Simulation summary

RuRh<sub>3</sub>B<sub>4</sub> in Pmm2
functional: r2SCAN meta-GGA
ρ<sub>calc</sub>: 9.30 g/cm^3
energy relative to competing phases: 22 meV atom⁻¹
cohesive energy: 6.32 eV per atom
DOS at the Fermi level: 0.21 per eV per atom